First-principles data

r²SCAN+rVV10, with independent particles gives shandite Sn$_{2}$Ni$_{3}$S$_{2}$ (gap: HSE06, wavelength: 248, period: 100, width: 30, height: 225) an index of refraction of the film at 248 nm of 2.18 and a film extinction coefficient at 248 nm of 1.83.